Simulation summary

Li2AlIrO4 (P2/m), +2% biaxial strain in the (100) plane / r2SCAN / cell volume per atom 9.2 A^3/atom
chalcopyrite-type CuPN$_2$, under uniaxial strain of +2.25% in the [110] direction / r2SCAN (remark: doubtful: two programs disagree under PBEsol) / directionally averaged lattice thermal conductivity κ$_L$ at room temperature 11.36 W/mK / in-plane (⊥ c) lattice thermal conductivity at room temperature 10.79 W/mK / isotopically pure lattice thermal conductivity κ$_{pure}$ at room temperature, averaged over x, y and z 11.39 W/mK
Cu$_2$HgGeSTe$_2$Se (Cm, #8), in the Cu$_2$HgSiSTe$_2$Se lattice / r2SCAN (remark: without LO-TO splitting) / highest phonon wavenumber at q = 0 (without LO–TO splitting) 329 cm⁻¹
AgBiO$_2$ (R$\bar{3}$m, #166) / HSE06 / cell volume per atom 18.4 A^3/atom
ZrMoS$_4$ (Pm, #6), ε$_{biax}$ = -1.5% in the (001) plane / r2SCAN / D(E) averaged from about 0.2 eV below to about 0.2 eV above E$_F$ 0.549 states/eV per atom
wurtzite BP (P6$_3$mc, #186), +1.6% strain along the [0001] axis, no transverse cell relaxation / PBEsol / strain energy per atom 4.060 meV atom⁻¹ / uniaxial stress (tension positive) 7.088 GPa
NbNiAg (P63/mmc) / r2SCAN / formation energy from the elements 0.15 eV per atom
NaAlHf$_2$O$_6$ (R3, #146) / PBEsol / formation energy from the elements -3.10 eV per atom